First-principles data

Within LAK on r2SCAN geometries, an O atom (bonded to 1 In, 2 Ga and 1 Zn at 1.87 to 2.28 Å) in non-crystalline InGaZnO4 formed by cooling at 3 kelvin per picosecond (defect-free quenched configuration #8) (remark: such values missed their lab check; a learned potential made the glass) is found to have a ¹⁷O C_Q of 4.40 MHz.